Computed values

Within r2SCAN+rVV10, Y2SnSe in I41/amd is found to have a 450 nm reflectance of 37 %, a 550 nm reflectance of 39 %, a 633 nm reflectance of 39 % and a 650 nm reflectance of 40 %.
Sc5Ir4Al in P4/mmm was studied in r2SCAN, where its 450 nm reflectance equals 40 %, its 550 nm reflectance equals 51 %, its 633 nm reflectance equals 60 % and its 650 nm reflectance equals 61 %.
MoNb14W in Cmmm was studied in r2SCAN, where its 450 nm reflectance equals 58 %, its 550 nm reflectance equals 57 %, its 633 nm reflectance equals 58 % and its 650 nm reflectance equals 58 %.
SrPd9Ga2 in I41/amd was studied in r2SCAN, where its 450 nm reflectance equals 52 %, its 550 nm reflectance equals 55 %, its 633 nm reflectance equals 56 % and its 650 nm reflectance equals 56 %.
Within r2SCAN, GeLaNRh2 in Cmcm is found to have a 450 nm reflectance of 49 %, a 550 nm reflectance of 50 %, a 633 nm reflectance of 50 % and a 650 nm reflectance of 52 %.
Cu5Au6Al in P2/m was studied in r2SCAN, where its 450 nm reflectance equals 51 %, its 550 nm reflectance equals 66 %, its 633 nm reflectance equals 77 % and its 650 nm reflectance equals 80 %.
Within r2SCAN, S4Sc4Y in C2/m is found to have a 450 nm reflectance of 50 %, a 550 nm reflectance of 62 %, a 633 nm reflectance of 68 % and a 650 nm reflectance of 69 %.
Within r2SCAN, La2Ga5Al in Amm2 is found to have a 450 nm reflectance of 60 %, a 550 nm reflectance of 63 %, a 633 nm reflectance of 67 % and a 650 nm reflectance of 67 %.
Within r2SCAN+rVV10, AgBr9Cs3Pb2 in P-3m1 is found to have a 450 nm reflectance of 12 %, a 550 nm reflectance of 9 %, a 633 nm reflectance of 7 % and a 650 nm reflectance of 7 %.
CGa2Mo2 in P63/mmc was studied in r2SCAN, where its 450 nm reflectance equals 52 %, its 550 nm reflectance equals 53 %, its 633 nm reflectance equals 54 % and its 650 nm reflectance equals 54 %.
AsGe2V5 in I4/mcm was studied in r2SCAN, where its 450 nm reflectance equals 51 %, its 550 nm reflectance equals 53 %, its 633 nm reflectance equals 54 % and its 650 nm reflectance equals 54 %.
Within r2SCAN, HfCrAl5 in P4/mmm is found to have a 450 nm reflectance of 48 %, a 550 nm reflectance of 48 %, a 633 nm reflectance of 49 % and a 650 nm reflectance of 49 %.
Within r2SCAN, Ag3La2Zn in Pmm2 is found to have a 450 nm reflectance of 54 %, a 550 nm reflectance of 62 %, a 633 nm reflectance of 72 % and a 650 nm reflectance of 73 %.
ThHf2N4 in Cmcm was studied in r2SCAN, where its 450 nm reflectance equals 30 %, its 550 nm reflectance equals 29 %, its 633 nm reflectance equals 29 % and its 650 nm reflectance equals 29 %.
Within r2SCAN, Al4AuBa2Zn3 in P-4m2 is found to have a 450 nm reflectance of 52 %, a 550 nm reflectance of 56 %, a 633 nm reflectance of 55 % and a 650 nm reflectance of 55 %.
Within r2SCAN, Mg3Pd2Zn2Ga4 in P-3m1 is found to have a 450 nm reflectance of 68 %, a 550 nm reflectance of 61 %, a 633 nm reflectance of 63 % and a 650 nm reflectance of 67 %.
B3CrFe in Cmcm was studied in r2SCAN, where its 450 nm reflectance equals 48 %, its 550 nm reflectance equals 54 %, its 633 nm reflectance equals 52 % and its 650 nm reflectance equals 52 %.
SrVCoAs2 in I-4m2 was studied in r2SCAN, where its 450 nm reflectance equals 38 %, its 550 nm reflectance equals 37 %, its 633 nm reflectance equals 36 % and its 650 nm reflectance equals 36 %.
Mn3Al5 in I4/mmm was studied in r2SCAN, where its 450 nm reflectance equals 54 %, its 550 nm reflectance equals 57 %, its 633 nm reflectance equals 57 % and its 650 nm reflectance equals 57 %.
Within r2SCAN, Ba3O7Pd2 in I4/mmm is found to have a 450 nm reflectance of 14 %, a 550 nm reflectance of 26 %, a 633 nm reflectance of 30 % and a 650 nm reflectance of 36 %.
CrZn3Zr4 in P4/mmm was studied in r2SCAN, where its 450 nm reflectance equals 52 %, its 550 nm reflectance equals 52 %, its 633 nm reflectance equals 53 % and its 650 nm reflectance equals 53 %.
AgAl7Ca2 in P4mm was studied in r2SCAN, where its 450 nm reflectance equals 64 %, its 550 nm reflectance equals 61 %, its 633 nm reflectance equals 61 % and its 650 nm reflectance equals 61 %.
Within r2SCAN, La2Pt3Zn5 in Ibam is found to have a 450 nm reflectance of 49 %, a 550 nm reflectance of 57 %, a 633 nm reflectance of 62 % and a 650 nm reflectance of 62 %.
MgRh2Si2 in I4/mmm was studied in r2SCAN, where its 450 nm reflectance equals 50 %, its 550 nm reflectance equals 56 %, its 633 nm reflectance equals 54 % and its 650 nm reflectance equals 53 %.
Within r2SCAN, CaCoSn3 in I4mm is found to have a 450 nm reflectance of 51 %, a 550 nm reflectance of 53 %, a 633 nm reflectance of 60 % and a 650 nm reflectance of 60 %.
Within r2SCAN, AuCa5Ga2 in I4/mcm is found to have a 450 nm reflectance of 67 %, a 550 nm reflectance of 63 %, a 633 nm reflectance of 57 % and a 650 nm reflectance of 57 %.
Zr2IrGa2 in P4/mnc was studied in r2SCAN, where its 450 nm reflectance equals 49 %, its 550 nm reflectance equals 49 %, its 633 nm reflectance equals 51 % and its 650 nm reflectance equals 51 %.
SrIrZnSn in R3m was studied in r2SCAN, where its 450 nm reflectance equals 54 %, its 550 nm reflectance equals 53 %, its 633 nm reflectance equals 59 % and its 650 nm reflectance equals 60 %.
FeCoIrZn in F-43m was studied in r2SCAN, where its 450 nm reflectance equals 58 %, its 550 nm reflectance equals 67 %, its 633 nm reflectance equals 60 % and its 650 nm reflectance equals 60 %.
BMn4Y in P6/mmm was studied in r2SCAN, where its 450 nm reflectance equals 49 %, its 550 nm reflectance equals 49 %, its 633 nm reflectance equals 52 % and its 650 nm reflectance equals 52 %.
AlLa6Se5 in C2/m was studied in r2SCAN+rVV10, where its 450 nm reflectance equals 21 %, its 550 nm reflectance equals 30 %, its 633 nm reflectance equals 29 % and its 650 nm reflectance equals 30 %.
HfPd5Zn in P4/mmm was studied in r2SCAN, where its 450 nm reflectance equals 63 %, its 550 nm reflectance equals 52 %, its 633 nm reflectance equals 45 % and its 650 nm reflectance equals 45 %.